ScAsO4 (space group I41/a); r2SCAN meta-GGA; theoretical E_gap: 4.18 eV